orthorhombic BaCaAuTe3 (space group Cmcm, orthorhombic), 197Au nuclear gamma resonance (NGR) spectrum / r2SCAN+rVV10 / quadrupole splitting (Au) -0.27 mm/s / field gradient Vzz (Au) -2.38 ×10²¹ V/m² / field gradient's asymmetry (Au) 0.59
tetragonal BaAuSe2 (space group P4mm, tetragonal) / r2SCAN+rVV10 / quadrupole coupling size (Au) 246 MHz / highest NQR line (Au) 123 MHz
monoclinic Ni6Pt2Ge (space group C2/m, monoclinic) / r2SCAN with spin–orbit coupling / orbital moments (spins along [−0.28 0 1], Pt) 0.070 μB / orbital moments (spins along b, Pt) 0.083 μB
tetragonal LaRhPdSnAs (space group P4/nmm, tetragonal) / r2SCAN meta-GGA / universal anisotropy index 0.84
R-niobium(V) oxide, Ta_{Nb}, growth conditions most conducive to defect formation / r2SCAN with HSE06 band edges / formation energy with Fermi level at valence band top (charge +4) -2.32 eV / formation energy with Fermi level at valence band top (charge +3) -2.66 eV / formation energy with Fermi level at valence band top (charge 0) 0.10 eV
tetragonal AcIrBeN (space group P4/nmm, tetragonal) / r2SCAN meta-GGA / field gradient Vzz (Ac) 1.54 ×10²¹ V/m² / field gradient Vzz (Ir) 20.3 ×10²¹ V/m² / field gradient's asymmetry (Ir) 0.00 / quadrupole coupling size (Ir) 400 MHz / highest NQR line (Ir) 200 MHz
tetragonal CoIr (space group P4/mmm, tetragonal) / r2SCAN meta-GGA / quadrupole coupling size (Ir) 230 MHz / highest NQR line (Ir) 115 MHz
Rb2LiCoH6 (space group P-3m1), at 300 K / r2SCAN meta-GGA / heat capacity weighted anharmonic linewidth percent of frequency 2.9
monoclinic V2Rh3Pt3 (space group Pm, monoclinic) / r2SCAN with spin–orbit coupling / magnetic anisotropy constant 0.42 MJ/m³ / magnetic anisotropy energy 0.073 meV per magnetic atom
monoclinic Cu3TiO4 (space group C2/m, monoclinic) / r2SCAN+U / mean electron effective mass 8.00 electron masses
monoclinic Rb2NaAl6F21 (space group C2, monoclinic), Nd_{Na} / r2SCAN with HSE06 band edges (remark: further charges may be stable; By its imaginary polar vibration the perfect crystal would distort at 0 K, and these numbers are for the undistorted form) / unpaired electrons outside 4f shells (charge 0) 2
A15 V3Ir (space group Pm-3n, cubic) / PBE0 / formation energy -0.64 eV per atom
Y5Rh4Au (space group P4/mmm) / r2SCAN meta-GGA / field gradient Vzz (Au) 2.75 ×10²¹ V/m² / field gradient's asymmetry (Au) 0.00 / quadrupole coupling size (Au) 36.4 MHz / highest NQR line (Au) 18.2 MHz
Y3Co2Zn4 (space group C2/m) / r2SCAN meta-GGA / Curie Weiss temperature -140 K / slowest magnon speed 86 km/s
monoclinic ZrSi2O6 (space group C2/c, monoclinic), Nb_{Zr} / r2SCAN with HSE06 band edges / emission width at 300 K (hole capture at charge 0) 0.75 eV
Rh2MnSb (space group I4/mmm) / r2SCAN with spin–orbit coupling / magnetic anisotropy constant -0.27 MJ/m³ / magnetic anisotropy energy -0.10 meV per magnetic atom
CoPt5 (space group Cmmm), neutral Pt vacancy, site 2c at 0.5 0 0.5, Pt-rich / r2SCAN meta-GGA / unrelaxed formation energy 1.54 eV
tetragonal Sc2Au2Ga (space group P4/mbm, tetragonal) / r2SCAN meta-GGA / field gradient Vzz (Au) -16.6 ×10²¹ V/m² / field gradient's asymmetry (Au) 0.99
monoclinic K2PbCeS4 (space group P2/m, monoclinic) / r2SCAN+rVV10 shifted to the HSE06 gap / onset of direct absorption at 10 per μm 2.55 eV / direct absorption at 589 nm 6.3 per μm
Sr3GaAl (space group Pmmn) / r2SCAN meta-GGA / states at Fermi level 0.47 per eV per atom / unenhanced Sommerfeld coefficient 5.50 mJ/(mol K²)
tetragonal Mg2Ni2AuZn5 (space group P4/mbm, tetragonal) / r2SCAN meta-GGA / field gradient Vzz (Ni) 0.85 ×10²¹ V/m²
a-Ge28Sb35Te37 / r2SCAN with HSE06's shift (remark: a learned potential made the glass; this method failed a lab check: Tauc gap, between like materials) / calculated Tauc gap 0.321 eV
L11 PtAg (space group R-3m) / r2SCAN meta-GGA / field gradient Vzz (Pt) -2.58 ×10²¹ V/m² / field gradient's asymmetry (Pt) 0.00
huntite CaMg3(CO3)4, absolute temperature 300 K / r2SCAN meta-GGA / lattice thermal conductivity (a) 4.0 W/(m K) / lattice thermal conductivity (b) 4.0 W/(m K) / lattice thermal conductivity (c) 5.2 W/(m K)
trigonal K3Ag2MnCl8 (space group P-3m1, trigonal) / r2SCAN meta-GGA / spin wave stiffness 147 meV Å² / exchange stiffness 0.62 pJ/m
a-SiO2/GaN(0001) stack / r2SCAN with hybrid band edges (remark: a learned potential made the glass; this method failed its lab check) / hole barrier 2.97 eV / photoemission threshold 7.14 eV [experimental value: the interface of GaN with SiO2: valence band offset = 2 eV (GaN's edge is the higher, plasma oxidation of Si, XPS)]
orthorhombic barium germanate (space group P212121, orthorhombic), La_{Ba}, growth conditions most conducive to defect formation / r2SCAN with HSE06 band edges / formation energy with Fermi level in mid gap -0.07 eV
orthorhombic Pd3PtGa (space group Pnma, orthorhombic) / r2SCAN meta-GGA / field gradient Vzz (Pt) -4.54 ×10²¹ V/m² / field gradient's asymmetry (Pt) 0.19
rhombohedral KAuCl2 (space group R-3m, rhombohedral), 197Au nuclear gamma resonance (NGR) spectrum / r2SCAN+rVV10 / quadrupole splitting (Au) -4.07 mm/s / field gradient Vzz (Au) -38.4 ×10²¹ V/m² / field gradient's asymmetry (Au) 0.00
monoclinic K3Cd2SbO6 (space group C2/m, monoclinic), W_{Sb} / r2SCAN with HSE06 band edges (remark: further charges may be stable) / transition level below conduction band (+1/0) 0.35 eV
orthorhombic Tl3ThF7 (space group Cmcm, orthorhombic) / r2SCAN meta-GGA / electron polaron mass 1.7 m_e / hole Frohlich coupling 9.43
cubic ZrMoMn4 (space group F-43m, cubic) / r2SCAN meta-GGA / Curie Weiss temperature -2210 K